{"formula": "NbCr7", "sg": "I4/mmm", "xc": "r²SCAN-L", "formation energy [eV atom⁻¹]": 0.14}
{"formula": "hexagonal YPdIn", "sg": "P-62m", "xc": "r²SCAN+rVV10+SOC", "mean density of states in a window of roughly ±0.2 eV centred on EF [states/eV per atom]": 0.627}
{"formula": "Pb2GaNbO6", "sg": "I4/m", "xc": "DD-RSH-CAM+SOC", "theoretical E_gap [eV]": 3.79}
{"formula": "rhombohedral HgAsP", "sg": "R3m", "xc": "DFT (PBEsol)", "length of lattice vector a [Å]": 3.396, "calculated density [g/cm3]": 7.112, "average nearest-neighbor distance [Å]": 2.713}
{"formula": "monoclinic Ca2Zn3Al", "sg": "Cm", "xc": "r2SCAN meta-GGA", "calculated density [g/cm3]": 3.971, "average nearest-neighbor distance [Å]": 2.769, "length of lattice vector a [Å]": 10.52, "unit cell dimension b [Å]": 4.491, "cell length c [Å]": 7.336, "angle β between the conventional lattice vectors a and c [deg]": 132.9}
{"formula": "CrB", "sg": "Pnma", "xc": "HSE06 hybrid DFT", "lowest optical-branch frequency at the BZ center (negative for an imaginary mode) [cm⁻¹]": 150.5}
{"formula": "tetragonal CaAu2Sn2", "sg": "I4/mmm", "xc": "HSE06 hybrid DFT", "theoretical E_gap [eV]": 0.00}
{"formula": "triclinic Al7P4SbAs2", "sg": "P1", "xc": "BEEF-vdW", "formation energy [eV atom⁻¹]": -0.51}
{"formula": "Mg2HgZn2Se5", "sg": "R3m", "case": "+3% uniaxial strain along [11-20], other dimensions held", "xc": "DFT (PBEsol)", "ΔE vs. the undeformed cell [meV per atom]": 5.555, "uniaxial stress σ (positive in tension) [GPa]": 2.320}
{"formula": "tetragonal CaSn2As", "sg": "P4/mmm", "xc": "HSE06 hybrid DFT", "mean density of states in a window of roughly ±0.2 eV centred on EF [states/eV per atom]": 0.446}
{"formula": "orthorhombic Zn3Se2Te", "sg": "Pmm2", "xc": "rVV10", "theoretical E_gap [eV]": 0.75}
{"formula": "Pb4S3SeTe4", "sg": "P3m1", "xc": "BEEF-vdW", "remark": "doubtful: it relaxed to a cell whose proportions differ from the given one's by over 8%", "formation energy [eV atom⁻¹]": -0.04}